Calculations on tetragonal Cd6LaSc [P4/mmm, no. 123] with r²SCAN yield a density of 7.728 g/cm3, a mean nearest-neighbour (NN) spacing of 3.062 angstrom, a lattice parameter a of 5.029 angstrom, a unit-cell edge length c of 7.292 angstrom and a mean distance between the Cd site and its first-shell neighbors of 3.292 angstrom. Calculations on cubic Mn [Fm-3m, no. 225] (pressurized to 10 GPa) with GGA-PBEsol yield a density of 9.086 g/cm3, a mean nearest-neighbour (NN) spacing of 2.422 angstrom and a shortest Mn nearest-neighbor distance of 2.422 angstrom. Experimentally, Mn (α, body-centered cubic, I-43m) at ambient pressure has a density of 7.44 g/cm³. With HSE, we obtain for tetragonal BeCaO2 [I-42d, no. 122] a density of 3.313 g/cm3, a mean nearest-neighbour (NN) spacing of 1.827 angstrom, a lattice parameter a of 5.013 angstrom, a unit-cell edge length c of 6.468 angstrom and a mean bond length between the Ca site and its 4 nearest neighbours of 2.308 angstrom. With r²SCAN, we obtain for rhombohedral ordered Cd0.125Zn0.875Te [R3m, no. 160] a density of 5.627 g/cm3, a mean nearest-neighbour (NN) spacing of 2.655 angstrom, a lattice parameter a of 4.356 angstrom, a unit-cell edge length c of 85.70 angstrom and a mean bond length between the Zn site and its 4 nearest neighbours of 2.657 angstrom. With r²SCAN, we obtain for tetragonal MnIr4Ge6 [I-42m, no. 121] (remark: not the ground state) a density of 11.03 g/cm3, a mean nearest-neighbour (NN) spacing of 2.451 angstrom, a lattice parameter a of 6.475 angstrom, a unit-cell edge length c of 9.044 angstrom and a mean bond length between the Ir site and its 9 nearest neighbours of 2.628 angstrom. Calculations on orthorhombic Ti5Hf [Amm2, no. 38] with r²SCAN yield a density of 6.364 g/cm3, a mean nearest-neighbour (NN) spacing of 2.904 angstrom, a lattice parameter a of 4.701 angstrom, a cell parameter along the b axis of 2.992 angstrom, a unit-cell edge length c of 15.50 angstrom and a mean bond length between the Hf site and its 12 nearest neighbours of 2.977 angstrom. With GGA-PBEsol, we obtain for cubic Cu9Se8 [Fm-3m, no. 225] a density of 6.419 g/cm3, a mean nearest-neighbour (NN) spacing of 2.367 angstrom, a lattice parameter a of 10.76 angstrom and a mean distance between the Cu site and its first-shell neighbors of 2.525 angstrom. With r²SCAN, we obtain for Mo5W4 [P-3m1] a density of 14.18 g/cm3, a mean nearest-neighbour (NN) spacing of 2.731 angstrom, a lattice parameter a of 4.478 angstrom, a unit-cell edge length c of 8.196 angstrom and a mean bond length between the Mo site and its 8 nearest neighbours of 2.739 angstrom. With HSE, we obtain for BeZnSiGeAs4 [P1] a density of 4.771 g/cm3, a mean nearest-neighbour (NN) spacing of 2.323 angstrom, a lattice parameter a of 6.706 angstrom, a cell parameter along the b axis of 6.704 angstrom and a unit-cell edge length c of 12.30 angstrom. With r²SCAN, we obtain for tetragonal ordered Si0.3Ge0.7 [I-4m2, no. 119] a density of 4.488 g/cm3, a mean nearest-neighbour (NN) spacing of 2.417 angstrom, a lattice parameter a of 3.958 angstrom, a unit-cell edge length c of 27.99 angstrom and a mean bond length between the Si site and its 4 nearest neighbours of 2.391 angstrom. With GGA-PBEsol, we obtain for rhombohedral BiOF [R-3m, no. 166] a density of 8.825 g/cm3, a mean nearest-neighbour (NN) spacing of 2.325 angstrom, a lattice parameter a of 3.967 angstrom, a unit-cell edge length c of 20.21 angstrom and a mean bond length between the Bi site and its 8 nearest neighbours of 2.465 angstrom. In the lab, BiOF (zavaritskite, P4/nmm) shows a density of 9.21 g/cm³ (calculated from X-ray cell). Calculations on Pt2Zr2MoWS12 [C2] with rev-vdW-DF2 yield a density of 5.654 g/cm3, a mean nearest-neighbour (NN) spacing of 2.413 angstrom, a lattice parameter a of 12.99 angstrom, a cell parameter along the b axis of 10.32 angstrom, a unit-cell edge length c of 6.088 angstrom and a conventional-cell β of 117.1 deg.